Simulation summary

compound  case  method  remark  result
bare Cu(111)  reaction Ti(NMe2)4 → C8H23N4Ti* + H* (by C-H scission; Ti(NMe2)4 = tetrakis(dimethylamido)titanium), 0.88 nm² cell, gas at 10 Pa  transition-state theory on optB88-vdW//r2SCAN+rVV10  r2SCAN+rVV10 missed its lab check on sticking probabilities; crowded by its periodic images; with estimated vibrations  activation energy of the reaction from the adsorbed state, from the local Arrhenius slope at 250 °C 0.80 eV; log10 of the rate constant from the adsorbed state in s⁻¹ at 250 °C 5.9; log10 of the reverse rate constant in s⁻¹ at 250 °C 11.4; log10 of the reactive sticking probability at 250 °C -5.1
amorphous Si3N4 with surface densities of 4.3 NH2 and 4.3 NH per nm²  reaction N-H* + Mo(NMe2)4 → N-Mo(NMe2)3* + HNMe2 (Mo(NMe2)4 = tetrakis(dimethylamido)molybdenum) at a full inhibitor layer of acetic acid (bound by AcOH + NH2* → C2H3O2* + NH3; 4.3 per nm²), 1.16 nm² cell, gas at 10 Pa  transition-state theory on optB88-vdW//r2SCAN+rVV10  not checked against measurements; its edge-sharing tetrahedra may be unusually reactive; one patch of a glass that a learned potential made; the slab has a lower form; with estimated vibrations  activation energy of the reaction from the adsorbed state, from the local Arrhenius slope at 250 °C 1.89 eV; log10 of the rate constant from the adsorbed state in s⁻¹ at 250 °C -6.2; log10 of the reactive sticking probability at 250 °C -16.9